We ran LAK on r2SCAN geometries on a Ga atom (bonded to 4 O; 3.51 Å from the defect) at an O vacancy (charge 0; the missing O was bonded to 4 Zn; nearest metals Zn at 1.7 Å, Zn at 1.8 Å, Zn at 2.0 Å, Zn at 2.1 Å and Zn at 2.8 Å) in amorphous multicomponent oxide with In, Ga and Zn cations in a mole ratio of 1:1:4 (remark: such values missed their lab check; a learned potential made the glass) and found that its gallium-71 quadrupolar coupling C_Q is 17.0 MHz.
We ran r2SCAN+rVV10 on a VN/Hf₀.₅Zr₀.₅O₂/VN capacitor (polar Pca2_1 (001) film, (110) electrodes, short-circuited) (8 cation planes thick, ordered alloy, rock-salt VN strained to fit the film, single domain, polarization counted from cubic fluorite) (remark: this method missed its lab check; the electrode is strained by up to 6.4%; an electrode reconstructed; an interface reacted; includes any change in the interface's bonding) and found that its change in electron barrier height on polarisation reversal (pointing away from the electrode minus towards it) is 0.33 eV, its change in electron Schottky barrier height on polarization reversal, scaled to a thick film (P away from minus toward the electrode) is 0.35 eV and its effective electrode screening length (λ_eff) is 0.028 Å.
When Ar in an interstitial position (Arᵢ) in diamond cubic Si in Fd3̄m, no. 227 (uncharged) is calculated with DFT-r2SCAN, the Ar–Si distance to the 4 nearest Si neighbors is 2.54 Å, the spring constant along the Ar–Si axis for each of the 4 nearest Si atoms is 4.2 eV/Å², the Ar–Si distance (5th to 10th nearest Si atoms) is 2.82 Å and the radial spring constant between argon and the 5th to 10th closest silicon atoms is 2.9 eV/Å².
When the gas-phase reaction Ta(NtBu)(NEt2)3 + SiH4 → Ta(NtBu)H(NEt2)2 + SiH3(NEt2) is calculated with transition-state theory on r2SCAN-D4//ωB97M-V (remark: not checked against measurements), the log10 of the pseudo-first-order rate constant in s⁻¹ at 100 Pa of co-reactant and 200 °C is -5.5, the log10 of the pseudo-first-order rate constant in s⁻¹ at 100 Pa of co-reactant and 300 °C is -4.3 and the log10 of the pseudo-first-order rate constant in s⁻¹ at 100 Pa of co-reactant and 400 °C is -3.5.
When CH₃NHCH₂* → CH₃NHCH* + H* on the Si-terminated CoSi₂(111) surface is calculated with rev-vdW-DF2 (remark: not checked against measurements), the ΔE of reaction with adsorbates at infinite separation is 0.11 eV.
We ran DFT (LDA) on Pca2₁ ZrO₂ with 3.12% Mg on cation sites, compensated by vacancies on 1.56% of O sites (uniform switching through the tetragonal structure, (001) film, ε_biax = -1%, one quasirandom Zr₃₁MgO₆₃ cell) (remark: the same calculation in r2SCAN+rVV10 missed its lab check; real films switch at far lower fields) and found that its forward intrinsic coercive field (maximum-slope estimate from the switching path) is 8.0 MV/cm and its intrinsic coercive field from max. dE/dP along the path, backward switching is 7.0 MV/cm.
We ran r2SCAN+rVV10 on one molecule of Cl₂ on freestanding holey graphene with one carbon hexagon removed and the 6 C atoms bordering the hole exchanged for N (at the physisorption minimum) and found that its centre-of-mass distance to the sheet's mid-plane is 2.37 Å, its lateral dist. from CoM to defect center is 0.29 Å, its acute angle between the molecule's axis and the sheet's normal is 48 degrees, its Bader charge q of the molecule is -0.04 e, its shortest interatomic distance between the molecule's chlorine and the sheet's nitrogen is 2.90 Å and its Cl-Cl bond length in the molecule is 2.002 Å.
When the gas-phase dissociative electron attachment e⁻ + ZnMe2(py) → ZnMe(py) + CH3⁻ (py: pyridine) is calculated with r2SCAN-D4//ωB97X-D3(BJ) (remark: not checked against measurements), the thermochemical threshold E_th(0 K) is 2.83 eV.
We ran r2SCAN with semicore states on a Zn atom (bonded to 4 O at 1.92 to 2.16 Å) in reduced-density amorphous InGaZnO₄ (ρ = 5.24 g cm⁻³) (melt-quench model no. 8, without defects) (remark: such values missed their lab check; a learned potential made the glass; the sign means little, as η is near 1) and found that its ⁶⁷Zn quadrupolar coupling constant C_Q is -20.8 MHz.
We ran CCSD(T)//ωB97X-D3(BJ) on the gas-phase dissociative ionization e⁻ + BMe2Cl → BMeCl + CH3⁺ + 2 e⁻ (remark: not checked against measurements) and found that its thermochemical threshold E_th(0 K) is 14.25 eV.
When a surface Al atom (bonded to 6 Ni and 4 Al, and to O of the adsorbate; 0.1 Å above the adsorbate-free surface's top heavy atom; one of 4 alike) beside reacted O2 (split into 2 × O (on Al and Ni)) on bare NiAl(110) (coverage 1.08 per nm²) is calculated with PBEsol ΔSCF on r2SCAN+rVV10 geometries (remark: its lab check passed, but had no case like this; other products may be lower), the XPS chemical shift of Al 2p3/2 from the substrate component is 0.28 eV.
We ran ωB97M-V//ωB97X-D3(BJ) on gaseous CH2(SiCl3)2 (name: bis(trichlorosilyl)methane) and found that its IP_vert is 11.37 eV, its ionization energy (adiabatic) is 10.60 eV and its EA_ad is 0.64 eV.
When the dissociation step Mo(NH₃)(CO)(ad) → Mo(CO)(ad) + NH₃(ad) on β-Mo₂N(001) with mixed Mo/N termination is calculated with r2SCAN+rVV10//rev-vdW-DF2 (remark: this method puts whole depositions too far uphill; the program warned about an electronic state), the ΔE of reaction with adsorbates at infinite separation is 0.22 eV.
When the aqueous equilibrium [In(H2O)6]³⁺ + C2H4O7P2⁴⁻ ⇌ [In(C2H5O7P2)(OH)(H2O)3]⁻ + 2 H2O (ligand, in any protonation state: 1-hydroxyethane-1,1-diphosphonate) is calculated with PBE0-D3(BJ)/SMD//B3LYP-D4 with 12 explicit outer waters (remark: the same calculation in ωB97M-V/SMD missed its lab check; the method's mean absolute error on like measurements is 2.2 log units), the log10 of the stability constant at 25 °C is 21.4.
When the neutral aqueous hydrolysis of SiH(SiH₃)₂-H (a molecular model of silicon) at the Si–H bond (associative pathway in pure water, 3 extra explicit H2O) is calculated with PBE0-D3(BJ)/SMD//B3LYP-D4 (remark: this method missed its lab check), the free energy of the pre-reaction complex with respect to the isolated reactants at 25 °C is 22.3 kJ/mol, the free energy ΔG of the reaction intermediate referenced to infinitely separated reactants (adduct, 25 °C) is 114.3 kJ/mol, the ΔG‡ of TS2 measured from the separated reactants at 25 °C (Si–H scission and 2 H transfers) is 118.0 kJ/mol and the Gibbs free energy change from the separated reactants to the product complex at 25 °C is -18.5 kJ/mol.
When an O vacancy near the interface of amorphous Al2O3 on amorphous SiO2 (3.7 Å into the amorphous Al2O3 from interface 1, at a site bonded to 3 Al) is calculated with DFT-HSE06 (remark: one site in one model; a metastable level; this method missed its lab check; includes rebonding), the vertical charge transition level above the VBM of amorphous Al₂O₃ (charge +1 → 0) is 5.47 eV, the E(q = 0, geometry of q = +1) − E(q = 0, relaxed geometry) is 2.90 eV, the vertical charge transition level above the VBM of amorphous Al₂O₃ (charge 0 → +1) is 0.68 eV, the E(q = +1, geometry of q = 0) − E(q = +1, relaxed geometry) is 1.89 eV and the mass-weighted structural difference between the equilibrium geometries in charge states +1 and 0 is 16.4 amu^½ Å.
We ran PBEsol ΔSCF on r2SCAN+rVV10 geometries on a surface N atom (bonded to 5 Ti, and to Hf of the adsorbate; 0.1 Å above the adsorbate-free surface's top heavy atom) beside the adsorbed product of the step HfCp(NMe2)3 → Hf(C5H5)(NMe2)2* + NMe2* on bare TiN (100) substrate (adsorbate coverage of 0.86 per nm²) (remark: its lab check passed, but had no case like this; the program warned about the relaxation's electronic state; the product may have lower forms) and found that its E_B(N 1s) (E_F = 0, calibrated to one experimental line) is 397.78 eV and its XPS chemical shift of N 1s from the substrate component is 0.34 eV.
We ran r2SCAN+rVV10 on layered hexagonal (held flat) Ga0.75Sc0.25N with B on 12.5% of the cation sites (stress-free, one quasi-random Ga30Sc12B6N48 cell) (remark: not checked against measurements) and found that its a is 3.300 Å and its lattice parameter c is 4.773 Å.
When Cu2TiIn (Fm-3m) is measured, a = 6.222 Å (Cu2MnAl type). We ran DFT-PBEsol on Heusler Cu₂TiIn and found that its lattice constant a is 6.163 Å.
We ran rev-vdW-DF2//r2SCAN+rVV10 on the reaction I(g) → I(surface) on Pt(111) slab, initially bare, with I surface coverage of 7.5 atoms per square nanometre (lateral cell area of 0.80 nm²) (remark: r2SCAN+rVV10 missed its lab check; a rebuilt layer, which a real surface needn't reach; r2SCAN+rVV10's magnetism here may be an artefact) and found that its average ΔE of reaction over the coverage range from zero to the present coverage is -2.36 eV.
When the reaction [C4H9S]* + MoO2Cl2 → Cl* + [C4H9S]MoO2Cl at a full inhibitor layer of butanethiol (bound by BuSH + OH* → C4H9S* + H2O; 3.0 per nm²), less one molecule per cell, on hydroxylated ZrO₂(1̄11) in the monoclinic phase, with 4.5 bridging OH/nm² (in-plane cell area 1.33 nm², pressure of the gas 10 Pa) is calculated with transition-state theory on ωB97M-V//r2SCAN+rVV10 (remark: not checked against measurements; no saddle was found; the products lie above the transition state; with estimated vibrations), the log10 of the fraction of impinging molecules that react at 400 °C is -0.2.
When a Zr atom occupying a Si lattice site (ZrSi) in zinc-blende Ge₀.₅Si₀.₅ (under the most favourable growth conditions for the dopant, Δμ_Zr = -1.99 eV and Δμ_Si = 0 eV relative to the elemental phases) is calculated with r2SCAN with HSE06 band edges (remark: not checked against measurements), the ΔE_f(q = 0) with the Fermi energy at the VBM is 3.80 eV, the ΔE_f(q = -1) with the Fermi energy at the VBM is 5.20 eV and the midgap formation energy is 3.80 eV.
We ran r2SCAN with spin–orbit coupling + Boltzmann transport with a constant mean free path on Rh₃Se₈ in R3̄, no. 148 (after r2SCAN structural relaxation) (remark: the same calculation in r2SCAN missed its lab check; so anisotropic that a polycrystal's value can lie far from the mean) and found that its low-field ordinary Hall constant at 295 K for a field applied along the a direction (positive if hole-like) is -17.6 ×10⁻¹⁰ m³/C, its low-field ordinary Hall coefficient R_H at 295 K for B ∥ c is -12.7 ×10⁻¹⁰ m³/C and its low-field ordinary Hall constant at 295 K, averaged over field directions (positive if hole-like) is -16.0 ×10⁻¹⁰ m³/C.
We ran r2SCAN+rVV10 on the reaction Mo(cht)(CO)3 → Mo(cht)(CO)2* + CO (Mo(cht)(CO)3 = tricarbonyl(cycloheptatriene)molybdenum) on AlN(0001) with θ(NH₂) = 0.75 and θ(NH₃) = 0.25 per top-layer Al atom (lateral cell area: 1.00 nm²) (remark: the polar slab has an unscreened field) and found that its partial charge of the reacting N atom at the transition state from Bader analysis is -1.53 e, its partial charge of the reacting Mo atom at the transition state from Bader analysis is 1.34 e and its partial charge of the reacting C atom at the transition state from Bader analysis is 1.07 e.
We ran ωB97X-D3(BJ) on the transition state of the gas-phase abstraction Ir(EtCp)(chd) + OH → Ir(cyclo[CH2CHCHCHCHCH])(EtCp) + H2O (doublet path; chd: 1,3-cyclohexadiene) and found that its imaginary frequency magnitude is 1698 cm-1, its r_Ir–O (extra reactant–reactant bond) is 2.11 Å, its order of the additional iridium-oxygen bond between the two reacting species from Mayer analysis is 0.49, its overall charge on the first reactant's atoms by Hirshfeld (stockholder) partitioning is 0.10 e and its α minus β electron population on the first reactant's atoms is 0.92.
When a C atom (bonded to H and 2 C; one of 5 alike) of intact adsorbed PhSH on (2×2)-O/Ru(0001) (0.25 ML, hcp hollow) (adsorbate coverage of 0.99 per nm²) is calculated with PBEsol ΔSCF on r2SCAN+rVV10 geometries (remark: not checked against measurements; at best metastable, as a reacted form is lower), the core-level C 1s binding-energy shift (relative to C bonded to H and 2 C in gaseous PhSH, 1.39 and 1.39 Å from its heavy neighbours, after adding the adsorbate-free surface's work function) is -0.77 eV.
We ran ωB97M-V//r2SCAN+rVV10 on an inhibitor layer of bis(dimethylamino)dimethylsilane (bound by SiMe2(NMe2)2 + H* → SiC4H12N* + C2H7N) on methylated amorphous SiO₂ as a model for SiOCH, with 2.8 Si–CH₃ nm⁻² and 1.4 OH nm⁻² (lateral cell area: 1.45 nm²) (remark: r2SCAN+rVV10 missed its lab check on layers' densities and losses; another form might fill its gaps; one patch of a glass that a learned potential made; the slab may have a lower form) and found that its saturated surface coverage, with filling stopped when sites run out or the energy gain per further molecule is more than 0.5 eV below that of the first is 0.7 molecules per nm².
When a substrate-free HfO₂ film 8 cation layers thick, cut parallel to the (112) plane of the tetragonal P42/nmc crystal (Miller indices referred to a 3.6 × 3.6 × 5.2 Å cell, 1 HF adsorbed per 36 Å² surface cell on each side) is calculated with LDA on r2SCAN+rVV10 geometries (remark: not checked against measurements), the relative energy of the parent bulk polymorph, referenced to bulk monoclinic P21/c is 114.6 meV per cation.
We ran PBEsol on r2SCAN geometries on vacancy-assisted Al migration in ZrB₂ in P6/mmm, no. 191 (replacing zirconium, with a zirconium-site vacancy as its partner) (remark: not checked against measurements; activation energies built on it missed their lab check) and found that its E_m in the (001) plane is 5.12 eV, its upper limit on the migration energy for diffusion in all three dimensions is 8.48 eV and its maximum saddle-point energy of the dopant-moving jumps, with the lowest dopant–vacancy pair as zero is 1.18 eV.
When the gas-phase ligand exchange Cu(iPr-amd) + AlH3 → CuH + AlH2(iPr-amd) (iPr-amd: N,N'-diisopropylacetamidinate) is calculated with ωB97X-D3(BJ), the first reactant's reacting Cu–N bond length is 2.02 Å, the Cu–N Mayer bond order in the first reactant (reacting bond) is 0.97, the Cu partial charge in the first reactant (Hirshfeld scheme) is 0.36 e, the separation between the Al and H atoms of the second reactant's reacting bond is 1.59 Å, the Mayer bond index for the Al-H bond that reacts in the second reactant is 0.95 and the net atomic charge of Al in the second reactant from Hirshfeld analysis is 0.49 e.
We ran LC-ωPBE-D3(BJ)/SMD//B3LYP-D4 with no outer waters on the aqueous half-reaction [RuO4(OH)]⁻ + H⁺ + e⁻ ⇌ [RuO4]⁻ + H2O (remark: the same calculation in ωB97M-V/SMD missed its lab check; the method's mean absolute error on like measurements is 0.44 V) and found that its standard electrode potential vs SHE is 2.88 V.
We ran r2SCAN with spin–orbit coupling + Boltzmann transport with a constant mean free path on LiAuSn in P6₃/mmc, no. 194 (after r2SCAN structural relaxation) (remark: the same calculation in r2SCAN missed its lab check) and found that its apparent carrier concentration from the magnitude of the mean Hall coefficient at 295 K is 3.03 ×10²² cm⁻³ and its Hall mobility at 295 K normalized to a 1 nm mean free path is 1.47 cm²/(V s).